- gas-phase reaction SiH3N(C(CH3)(NCH(CH3)2))(CH(CH3)2) → CH3CH(CH3)NC(CH3)NC(CH3)CH3 + SiH4: ωB97M-V//PBE0-D3(BJ) (remark: not checked against measurements) Δ_rH(298 K) 133.1 kJ/mol
- gas-phase ion-pair formation e⁻ + MgH(tBu) → Mg(tBu)⁺ + H⁻ + e⁻: CCSD(T)//ωB97X-D3(BJ) (remark: not checked against measurements) thermodynamic threshold (T = 0 K) 8.32 eV
- neutral loss of CO on electron ionization of gaseous IrF(CO) (products: IrF⁺ + CO + 2 e⁻): r²SCAN-D4//ωB97X-D3(BJ) (remark: not checked against measurements) thermodynamic threshold (T = 0 K) 12.65 eV
- BaTiO3 in its perovskite form, (110) film, biaxial ε_∥ = -2%, SG Amm2, pc axes a ≤ b: LDA (remark: not checked against measurements; the cell is polar, so this may be a frozen ferroelectric's response) point-charge polarization with formal ionic charges 15.6 μC/cm²
- clean NiSi(010) (Pnma setting, b the shortest axis), surface Ni atom (bonded to 5 Si, and to Al of the adsorbate; 0.1 Å below the adsorbate-free surface's top heavy atom) beside reacted AlMe3 (split into C2H6Al (on Ni and Si) and CH3 (on Si)), surface concentration Γ = 0.89 nm⁻²: r²SCAN on r²SCAN+rVV10 geometries (remark: the thin slab distorts; the surface is metastable, as it has a lower form; other products may be lower) ground-state Bader charge of Ni -0.59 e, q_Bader(Ni) with the core hole (hole charge included) -0.19 e
- an O vacancy near the interface of amorphous Al2O3 on amorphous In3GaZn2O8, 4.2 Å into the amorphous Al2O3 from interface 1, at a site bonded to 3 Al: HSE06 (remark: one site in one model; one charge is only metastable; not converged with the cell's size; a lower structure may be missing; this method missed its lab check; includes rebonding) unrelaxed trap level (+1 → +2, initial-state geometry) above the valence band top of amorphous In3GaZn2O8 1.78 eV, relaxation energy after the vertical transition from charge +1 to +2 2.21 eV, configuration-coordinate difference ΔQ between the +2 and +1 charge states 12.8 amu^½ Å
- Mo (110), bare, (ethylcyclopentadienyl)(pyrrolyl)ruthenium adsorbed, cell footprint 1.12 nm²: transition-state theory on optB88-vdW//r²SCAN+rVV10 (remark: not checked against measurements; the adsorbed molecule has a nearly broken bond) Arrhenius activation energy of molecular desorption at 250 °C 4.21 eV, log10(k_des/s⁻¹) for molecular desorption at 150 °C -32.1, log10(k_des/s⁻¹) for molecular desorption at 250 °C -22.5, log10(k_des/s⁻¹) for molecular desorption at 350 °C -16.0, log10(k_des/s⁻¹) for molecular desorption at 450 °C -11.3
- InMe3 adsorbed on α-cristobalite SiO2(101) with 4.9 single silanols per nm², 0.61 intact molecules per nm²: RPA@PBEsol//r²SCAN+rVV10 (remark: not checked against measurements) adsorption energy, defined as E(adsorbate/surface) − E(surface) − E(free adsorbate) -0.69 eV